Simulation summary

With PBE0, we obtain for Mg3AlBS6 in Pmn21, no. 31 (remark: doubtful: it includes the strain energy of another functional's geometry) an energy of mixing from Mg3B2S6 and Mg3Al2S6 in the Pnnm structure of 3.567 meV/atom.
With GGA-PBE, we obtain for HfSi4C5(100) surface in I-4, no. 82 (10.6 Å thick film) an electron affinity of 4.97 eV.
Calculations on a 2D sheet of Sb8Se6TeS5 with LDA (remark: doubtful: a label or description may not fit the structure that was computed) yield a computed band gap of 0.60 eV.
Calculations on PbCdS2 in Pmn21, no. 31 with PET-MAD-S 1.6 (machine-learned potential) yield an energy of formation of -0.67 eV/atom.
With vdW-DF-cx, we obtain for a 2D sheet of WSSe in P-3m1, no. 164 (3-layer slab) (remark: doubtful) an ionization energy of 5.17 eV.
Calculations on a 2D sheet of FeC2N2Te2 in C2/m, no. 12 (2-layer slab) with LDA (remark: doubtful) yield a hole mass (harmonic mean over directions) of 2.930 m_e.
With GGA-PBE, we obtain for a substitutional Sb impurity at the Sn site (Sb_Sn) in InSnO3Br in Pmmm, no. 47 (substituted fraction x = 1/4) (remark: doubtful: it includes the strain energy of another functional's geometry) a substitution energy of 0.56 eV.
Calculations on a neutral vacancy on the Si sublattice (V_Si) (site 7 of 8) in SiGe in P21, no. 4 (32-site supercell) with r²SCAN yield a mean outward shift of the defect site's first shell of neighbours of -0.179 Å and a largest shift of a host atom of 0.348 Å.